formula, space group, case, theory, remark, result
GaN, -, "aluminum-zinc pair (AlGa–ZnGa), net magnetization 1 μB (q = 0), 0 μB (q = -1)", r2SCAN, depends on the cell's size; such values missed their lab check, "lattice relaxation energy in charge state 0, starting from the relaxed structure of charge state -1 0.17 eV; Huang-Rhys parameter for charge state 0, from the relaxed geometry of charge state -1 2.3; 1D effective phonon energy ħΩ, charge 0, 0/-1 CCD 33 meV; lattice relaxation energy in charge state -1, starting from the relaxed structure of charge state 0 0.18 eV; Huang-Rhys parameter for charge state -1, from the relaxed geometry of charge state 0 2.4; 1D effective phonon energy ħΩ, charge -1, 0/-1 CCD 41 meV"
amorphous In-Ga-Zn oxide (In:Ga:Zn = 5:1:3), -, "Zn atom (bonded to 3 O and 1 H; to 4 O without the defect; 1.97 Å from the defect) at an O vacancy holding two H (charge +2; as one H on metal and a hydroxyl; the missing O was bonded to 2 In and 2 Zn; nearest metals In at 1.9 Å, Zn at 2.1 Å, Zn at 2.2 Å, In at 2.6 Å and Zn at 3.7 Å)", r2SCAN, such values missed their lab check; a learned potential made the glass, ⁶⁷Zn quadrupolar coupling constant C_Q 30.3 MHz; EFG tensor asymmetry 0.74
"HfO2(-111) (monoclinic, hydroxylated, 2.3 terminal OH nm⁻² + 2.3 bridging OH nm⁻²)", -, "C atom (bonded to 4 C) of intact adsorbed dicobalt hexacarbonyl tert-butylacetylene, θ = 0.76 nm⁻²", r2SCAN ΔSCF on r2SCAN+rVV10 geometries, not checked against measurements, initial-state part of the C 1s shift (relative to C bonded to 4 C in gaseous CCTBA) 0.62 eV
amorphous In-Ga-Zn oxide (In:Ga:Zn = 10:1:1), -, "O atom (neighbours Zn at 1.88 Å (which has 4 O), In at 2.08 Å (6 O), Zn at 2.11 Å (5 O), In at 2.40 Å (6 O); 2.57 Å from the defect) at interstitial H (charge -1; as H on metal; nearest metals Zn at 1.8 Å, In at 1.9 Å, In at 2.9 Å, In at 3.3 Å and In at 3.4 Å)", r2SCAN, such values missed their lab check; a learned potential made the glass; the structure isn't a minimum in HSE06; usually not the lowest form at this charge, NQCC C_Q for ¹⁷O -1.82 MHz; EFG tensor asymmetry 0.54
Ge, -, "substitutional sulfur (SGe), charge +2, defect conc. 1E20 cm-3, w/o free-carrier scattering", PBEsol (partly with r2SCAN force constants) + T-matrix and Boltzmann transport, "the same calculation in r2SCAN missed its lab check on dopants that give free carriers; from a small supercell, whose images affect the defect strongly; the host's gap nearly or wholly closes in this functional; the force constants are rough; sensitive to a small gap between the defect's levels", reduction in lattice thermal conductivity at 300 K 20 %; defect-induced thermal resistivity at 300 K 5.2 m K/kW
the reaction MoCl4* + H* → MoCl3* + HCl* on Mo/Si-terminated tetragonal MoSi2(110), -, -, harmonic transition-state theory on RPBE//rev-vdW-DF2, "the path's real top is probably higher; only an estimate, as no saddle converged", "base-10 logarithm of the per-site forward rate constant in s⁻¹ at 200 °C and unit coverages -0.2; base-10 logarithm of the per-site forward rate constant in s⁻¹ at 300 °C and unit coverages 2.5; base-10 logarithm of the per-site forward rate constant in s⁻¹ at 400 °C and unit coverages 4.3; lg(k_rev/s⁻¹) at 300 °C, site-normalised, unit coverages 13.0"
gas-phase dissociation NiMe2(cod) → NiMe2 + cod, -, "cod: 1,5-cyclooctadiene", ωB97M-V//ωB97X-D3(BJ), not checked against measurements; a ground state's spin is unsure, bond dissociation energy at 0 K 1.41 eV
gaseous AlMeBr2, -, name: dibromo(methyl)aluminium, binary-encounter-Bethe (BEB) theory on G0W0 levels//ωB97X-D3(BJ), not checked against measurements, total ionisation cross section σ_ion for 100 eV electrons 13.5 Å²; total ionisation cross section σ_ion for 200 eV electrons 10.1 Å²; total ionisation cross section σ_ion for 500 eV electrons 5.61 Å²; total ionisation cross section σ_ion for 1000 eV electrons 3.33 Å²
IrSi, Pnma, "S migration by the interstitial mechanism, on the way S takes a site of Si and pushes that atom out, in the fastest direction, along [001]", RPBE + harmonic transition-state theory on rescaled r2SCAN geometries and vibrations, "not checked against measurements; one saddle of the network is mostly a move of host atoms, with an assumed prefactor; most of the impurity would be trapped at vacancies, so a measured diffusivity would be lower", log10 of the diffusion coefficient in m²/s at 100 °C -27.7; log10 of the diffusion coefficient in m²/s at 400 °C -17.9; log10 of the diffusion coefficient in m²/s at 800 °C -13.5; Arrhenius activation energy Ea of diffusion at 400 °C 1.61 eV; log₁₀ of the diffusivity prefactor in m²/s at 400 °C -5.9
triclinic Ge4SeS3, P-1, "substitutional nitrogen impurity at the selenium site (NSe), ordered alloy", DD-RSH-CAM, this charge state isn't settled, "r_min(N–Ge), charge state q = +1 1.88 Å; off-center displacement of N (charge state +1) 0.74 Å; r_min(N–Ge), charge state q = -1 1.91 Å; off-center displacement of N (charge state -1) 0.51 Å"
4H-SiC (P63mc) doped with 3.8×10²⁰ cm⁻³ In (0.781% of the C sublattice), -, "neutral dopant in a periodic supercell, hexagonal site with 4 Si neighbors, undoped r2SCAN lattice parameters, 3m site symmetry, without SOC", LAK on r2SCAN geometries, "not checked against measurements; another form is close in energy, and other methods may prefer it", doping-induced shift of the lowest majority-spin CBM sublevel -0.139 eV; percentage spectral weight in the lowest-lying majority-spin level of the split conduction band bottom 24 %; energy shift upon doping of the second-lowest majority-spin level of the split conduction band minimum 0.023 eV; w2 of the split conduction band minimum (majority spin) 66 %
amorphous InGaZnO4 (cooled at 3 K/ps), -, "O atom (bonded to 2 Ga and 1 Zn at 1.85 to 2.04 Å), defect-free, quenched sample 6", HSE06 on r2SCAN geometries, such values missed their lab check; a learned potential made the glass, NQCC C_Q for ¹⁷O 4.82 MHz
β-Si3N4(0001) with respective NH2 and NH surface densities of 6.0 and 6.0 nm⁻², -, "reaction N-H* + SiBr4 → N-SiBr3* + HBr (first ligand exchange), A_cell = 1.50 nm²", transition-state theory on HSE06-D3(BJ)//r2SCAN+rVV10, r2SCAN+rVV10 missed its lab check on barriers, log_10 k(300 °C) for barrier crossing by the adsorbed reactant (k in s⁻¹) 9.2; log_10 k(400 °C) for barrier crossing by the adsorbed reactant (k in s⁻¹) 9.6
amorphous In-Zn-O with In:Zn = 2:1, -, "Zn atom (bonded to 5 O; to 4 O without the defect; 3.82 Å from the defect) at interstitial H (charge +1; as a hydroxyl; nearest metals Zn at 2.4 Å, Zn at 2.5 Å, Zn at 2.5 Å, In at 2.8 Å and Zn at 2.9 Å)", r2SCAN, "not checked against measurements; a learned potential made the glass; without the cell's charged background, about 0.2 eV higher per unit of positive charge; with the core hole its sign may differ", initial-state ΔBE(Zn 1s) vs. the Zn mean in the defect-free film -0.04 eV; initial-state Zn 1s core-level binding energy shift relative to the same atom in the defect-free structure -0.01 eV
AlCl3 + CH3SH → Al(CH3S)Cl2 + HCl (gas-phase protonolysis), -, -, PW6B95-D3(BJ)//ωB97X-D3(BJ), -, enthalpy change from reactants to products at 298 K 44.5 kJ mol⁻¹
first transition state in the aqueous cleavage of the Si-H bond of SiH(SiH3)2-H (a cluster model of silicon) by water, -, "6 further explicit waters, in pure water, associative path; at this point: Si-O forms and 2 H transfers", ωB97M-V/SMD//B3LYP-D4, -, Wiberg bond order (WBO) of the silicon–hydrogen bond to the leaving group 0.69; IAO charge on the central Si atom 0.38 e; net atomic charge of the leaving H from IAO population analysis -0.28 e; Wiberg bond index of the forming Si–O bond 0.32
α-cristobalite SiO2(101) at a hydroxyl coverage of 4.9 nm⁻² (one OH per silanol Si), -, "reaction O-H* + Ta(OEt)5 → O-Ta(OEt)4* + EtOH (first ligand exchange), A_cell = 1.63 nm²", r2SCAN+rVV10, this method missed its lab check on barriers, transition-state energy above the adsorbed reactants 0.01 eV; transition-state energy relative to the separated reactants -1.66 eV; reverse barrier from the adsorbed products 0.43 eV
"Si dangling-bond defect (nearest neighbors: two O, one Si) near the Si0.75Ge0.25(110)/SiO2 interface with the Si0.75Ge0.25 epitaxially strained to Si", -, "1.4 Å into the amorphous SiO2 from interface 1, total charge 0, reaction: Si-H + NH3 → Si-NH2 + H2", HSE06, "one path at one site in one model; an end point may not be fully relaxed; more than one step, with one saddle converged; not checked against measurements", reverse barrier 0.79 eV
aqueous [AsO3(H3SiO4)]²⁻, -, "tetrahedral, singlet, ligand bound by 1 O, protonated at O ×3; ligand, in any protonation state: silicate", ωB97M-V/SMD//B3LYP-D4 with 12 explicit outer waters, -, intrinsic atomic orbital charge summed over the explicit outer waters -0.51 e
"amorphous mixed oxide of indium, gallium and zinc in the atomic proportions 1:4:1", -, "Zn atom (bonded to 5 O; 2.80 Å from the defect) at interstitial H (charge -1; as H on metal; nearest metals Ga at 1.6 Å, Ga at 1.8 Å, Zn at 2.8 Å, Ga at 3.1 Å and In at 3.2 Å)", r2SCAN, such values missed their lab check; a learned potential made the glass; usually not the lowest form at this charge, ⁶⁷Zn quadrupolar coupling constant C_Q 14.6 MHz; EFG tensor asymmetry 0.88
H interstitial near where HfO2 meets the (110) face of GaAs, -, "6.2 Å into the GaAs from interface 2, the lower (110) face of GaAs against HfO2, bonded to 1 As + 1 Ga at charge +1, bonded to 1 Ga at charge -1", HISS, one site in one model; shallow levels aren't counted; its depth differs with its charge, thermodynamically stable charge state for EF at the GaAs valence band maximum 1 e; stable charge state for the Fermi level at the GaAs conduction band minimum -1 e
"amorphous mixed oxide of indium, gallium and zinc in the atomic proportions 2:1:3", -, "H atom (neighbours In at 1.96 Å (which has 5 O), In at 1.96 Å (5 O); nearest O at 2.60 and 2.63 Å) at an O vacancy holding two H (charge 0; as two H on metals; the missing O was bonded to 3 In and 1 Zn; nearest metals In at 2.0 Å, In at 2.1 Å, Zn at 2.5 Å, In at 2.6 Å and Zn at 3.2 Å)", LAK on r2SCAN geometries, "such values missed their lab check, which had only other elements; a learned potential made the glass", quadrupolar coupling C_Q(²H) 0.059 MHz; EFG tensor asymmetry 0.05
(110)-oriented silicon with hydrogen surface termination outside the reaction site, -, "band of the Si-H stretch of SiH bonded to three Si (2 modes per cell) at the reacting site after the step Br* + H* → HBr(g) (at two bonded surface atoms (Ge-Br and Ge-H)), 1.3 nm² per periodic cell", PBEsol, the product may have lower forms, average length of the stretching bonds 1.510 Å
Al(hfac)Cl2 adsorbed on Al/Cu-terminated θ-CuAl2(101), -, hfac: hexafluoroacetylacetonate, rev-vdW-DF2, the surface itself rearranges, minimum bond length from adsorbed-species chlorine to surface aluminum 2.54 Å; minimum bond length from adsorbed-species carbon to surface aluminum 2.07 Å; minimum bond length from adsorbed-species oxygen to surface aluminum 1.94 Å; max. Al-Cl bond length (adsorbate) 2.23 Å; max. Al-O bond length (adsorbate) 1.83 Å; max. O-C bond length (adsorbate) 1.50 Å